First-principles data

crystal & symmetry & system & method & remark & result & experimental value \\
\hline
Cd₅In₉Ni₂₁Sb₇ & P3, no. 143 & - & DFT-r2SCAN & - & shear modulus G 32 GPa; Young's modulus E 88 GPa & - \\
Zn2GeO4 & P4122 & - & G0W0 with spin-orbit coupling & - & computed band gap 4.33 eV & Zn2GeO4 (R-3): band gap = 4.68 eV \\
C₂O₂W₃ (0001) & R-3m, no. 166 & - & DFT-r2SCAN & - & surface energy 0.04 J m⁻² & - \\
KNO₂Zr₂ & R3m, no. 160 & - & DFT-r2SCAN & - & shear modulus G 82 GPa; Young's modulus E 207 GPa & - \\
AlMg₂Rh₂ (0 0 1) & I4/mmm, no. 139 & - & PET-MAD, on a structure that it relaxed and DFT didn't & - & energy of adsorption of CO from a machine-learning force field (MLFF) at the MLFF-relaxed geometry -0.66 eV & - \\
O₁₆Sr₂Zr₇ & R-3, no. 148 & - & DFT-r2SCAN & - & ΔE_f -3.70 eV atom⁻¹ & - \\
Sc6CoSb2 & P-62m & - & DFT-r2SCAN & - & bulk elastic modulus 78 GPa & - \\
Zr7Te12 & P3m1 & - & DFT-r2SCAN & - & density 6.24 g cm⁻³; energy above the convex hull of competing phases 29 meV atom⁻¹; cohesive energy of the solid 4.57 eV atom⁻¹; electronic density of states at the Fermi level N(E_F) 0.44 per eV per atom & - \\
Cu₂GeMgSe₄ & I-4, no. 82 & - & DFT-r2SCAN & - & total magnetic moment per atom 0.00 Bohr magnetons per atom & - \\
BaCaCs₂H₆ & Fm-3m, no. 225 & - & DFT-r2SCAN & - & bulk elastic modulus 20 GPa & - \\
AlBeGaGeN₄ (0 1 0) & Pc, no. 7 & - & DFT-r2SCAN & - & surface energy 2.05 J m⁻² & - \\
AlInO₂ & R-3m, no. 166 & - & DFT-r2SCAN & - & atomic volume 11.7 Å^3/atom & - \\
EuS₃₅TiW₁₇ & P3m1, no. 156 & - & r2SCAN+rVV10 & the magnetic order is undecided & max. atomic moment 6.68 μ_B; spontaneous magnetization 0.08 T; E(lowest non-FM order) − E(FM) 0.0 meV per magnetic atom & - \\
lithium aluminum ditelluride & P-4m2, no. 115 & - & r2SCAN+rVV10 & - & ΔE_f -0.80 eV atom⁻¹ & - \\
Ca₂HfO₆Zr & R3, no. 146 & - & DFT-r2SCAN & - & density 5.46 g cm⁻³; energy above the convex hull of competing phases 24 meV atom⁻¹; cohesive energy of the solid 6.93 eV atom⁻¹ & - \\
CaHf₃N₅Sc & P6₃mc, no. 186 & - & DFT-r2SCAN & - & shear modulus G 150 GPa; Young's modulus E 366 GPa & - \\
magnesium bismuthate & P-31m, no. 162 & - & the single-layer tool (HSE06, on r2SCAN+rVV10's structure) & - & E_g (HSE06, freestanding monolayer) 2.93 eV & - \\
Ag₂F₆SSc₂ & Fd-3m, no. 227 & - & DFT-r2SCAN & - & atomic volume 15.4 Å^3/atom & - \\
K2PbSnIBrCl4 & P-1 & (11-1) surface & r2SCAN+rVV10 & - & surface energy 0.23 J m⁻² & - \\
BiNaRh & I4/mmm, no. 139 & - & r2SCAN+rVV10 & - & ΔE_f -0.22 eV atom⁻¹ & - \\
aluminum orthoniobate & I4₁md, no. 109 & - & DFT-HSE06 & - & computed band gap 3.67 eV & - \\
Ga₅NO₆ & C2/m, no. 12 & - & DD-r2SCANH with spin-orbit coupling & - & computed band gap 4.76 eV & - \\
NaGdRu3Si3 & P4/nmm & - & DFT-r2SCAN & - & ΔE_f -0.74 eV atom⁻¹ & - \\
FGe₂N (0 0 1) & I-42d, no. 122 & - & DFT-r2SCAN & - & surface energy 0.05 J m⁻² & - \\